1. second transition state for W–O bond cleavage in WO2(OH)-OWO2OH (WO3 cluster model) by H3PO4 in aqueous solution, no further explicit waters, etchant at 1 mol/L, a path on which the metal first binds the new group; at this point: W-O forms: ωB97M-V/SMD//B3LYP-D4 W-O Wiberg bond order (bond to the leaving group) 0.74, partial charge on the central W from IAO population analysis 2.08 e, leaving O atom charge (IAO) -0.78 e, Wiberg index of the developing W···O bond 0.08